Calculated properties

compound & space group & system & method & result \\
\hline
NaCa$_2$PO & No. 123 & - & HSE & mass per unit volume 2.642 g/cc; mean nearest-neighbour distance 2.443 Å; cell parameter a 4.639 Å; c 4.384 Å; mean P-site bond distance (CN = 12) 3.221 Å \\
sodium ruthenium fluoride (NaRuF6) & R-3, #148 & (0001) plane strained biaxially by -1% & MS1 & average volume per atom 15.3 Å³ per atom \\
PdGaO$_2$ & No. 166 & - & GGA-PBEsol & electronic density of states near the Fermi level (within about 0.4 eV) 0.181 states/eV per atom \\
half-Heusler TaFeSb & F-43m & +2.4% biaxial strain in the (111) plane & r²SCAN & average volume per atom 17.7 Å³ per atom \\